DFT results

Within HSE06 hybrid DFT, a Sc–vacancy defect pair (Sc_Al–V_N) in wurtzite AlN (charge -1, spin 1, about Cs symmetry, nucleus: N with 4 Al at 1.87 to 1.93 Å, 3.56 Å from the atom with the most spin, mean of 4 alike) is found to have a smallest-magnitude principal value of the ¹⁴N hyperfine tensor of 10.1 MHz, an intermediate-magnitude principal value of the ¹⁴N hyperfine tensor of 10.2 MHz, a ¹⁴N hyperfine A-tensor eigenvalue with the largest absolute value of 13.7 MHz and a core contribution to A_iso(¹⁴N) of -0.94 MHz.
A Fe–O defect pair (Fe_Ga–O_N) in wurtzite GaN [P6_3mc] (charge +1, spin 5/2, about Cs symmetry, nucleus: N with 1 Fe at 1.94 Å and 3 Ga at 1.95 to 1.96 Å, 1.94 Å from the atom with the most spin) was studied in HSE06 hybrid DFT, where its smallest-magnitude principal value of the ¹⁴N hyperfine tensor equals 3.94 MHz, its intermediate-magnitude principal value of the ¹⁴N hyperfine tensor equals 3.97 MHz, its ¹⁴N hyperfine A-tensor eigenvalue with the largest absolute value equals 6.88 MHz and its core contribution to A_iso(¹⁴N) equals -1.72 MHz.
Within HSE06 hybrid DFT, a Be–vacancy defect pair (Be_B–V_B) in h-BN [P6_3/mmc] (at the measured lattice, charge -1, spin 1/2, about C1 symmetry, nucleus: N with 2 B at 1.39 to 1.41 Å, with the most spin) is found to have a smallest-magnitude principal value of the ¹⁴N hyperfine tensor of 23.7 MHz, an intermediate-magnitude principal value of the ¹⁴N hyperfine tensor of 27.1 MHz, a ¹⁴N hyperfine A-tensor eigenvalue with the largest absolute value of 146 MHz and a core contribution to A_iso(¹⁴N) of -40.1 MHz.